First-principles data

| Crystal | Space group | Functional | net spin moment [μB/atom] |
|---|---|---|---|
| TaOsIr | Pnma, #62 | r2SCAN | 0.00 |
| Ag₂HfTiO₅ | P1̄, #2 | r2SCAN | 0.00 |